DFT results

formula, space group, system, theory, remark, resonance frequency for phonon scattering [THz]
carbon, Fd-3m, "substitutional In atom, charge -1", PBEsol (partly with r2SCAN force constants) + T-matrix, "not checked against measurements; from a small supercell, whose images affect the defect strongly", 6.1
4H-silicon carbide, P63mc, "substitutional Sb impurity at the Si site, 4H polytype, hexagonal (h) Si site, charge +1", r2SCAN + T-matrix, not checked against measurements; the defect's scattering is probably a little low; a weak resonance can come from the cell's size, 4.9
gallium arsenide, -, "substitutional La impurity at the Ga site, neutral, La relaxed off the site", PBEsol (partly with r2SCAN force constants) + T-matrix, "not checked against measurements; from a small supercell, whose images affect the defect strongly", 1.4
boron nitride, F-43m, "substitutional Mg impurity at the B site, charge -1", PBEsol (partly with r2SCAN force constants) + T-matrix, not checked against measurements; the defect's scattering is probably a little low; a weak resonance can come from the cell's size, 8.9
wurtzite AlN, P63mc, "interstitial Zn, charge +2", r2SCAN + T-matrix, not checked against measurements; the defect's scattering is probably a little low; a weak resonance can come from the cell's size, 2.9
α-alumina, -, "substitutional Bi impurity at the Al site, neutral", PBEsol (partly with r2SCAN force constants) + T-matrix, not checked against measurements, 2.8
diamond-cubic Ge, Fd-3m, "interstitial F, charge -1", r2SCAN + T-matrix, not checked against measurements, 1.9
indium arsenide, -, "interstitial Cu, charge +1", PBEsol (partly with r2SCAN force constants) + T-matrix, not checked against measurements; the defect's scattering is probably a little low; a weak resonance can come from the cell's size; the host's gap nearly or wholly closes in this functional, 2.4